First-principles data

amorphous SiO$_2$ sandwiched between Ru(0001) electrodes with 1.1 additional O atoms/nm², mean line of the regular Ru atoms inside the electrode in a stack / PBEsol on r2SCAN geometries (remark: one small model of the interface) / standard deviation over atoms of the initial-state Ru 3d shift 0.02 eV